crystal	system	functional	lowest Wiberg bond order from Ga to the ligand's amine N	highest Wiberg bond order from Ga to the ligand's amine N	Wiberg bond order from Ga to hydroxide	lowest Wiberg bond order from Ga to water	highest Wiberg bond order from Ga to water
aqueous [Ga(C6H19N4)(OH)(H2O)2]³⁺	octahedral, singlet, ligand bound by 3 amine N, protonated at amine N; ligand, in any protonation state: triethylenetetramine	ωB97M-V/SMD//B3LYP-D4 with no outer waters	0.40	0.43	0.61	0.33	0.34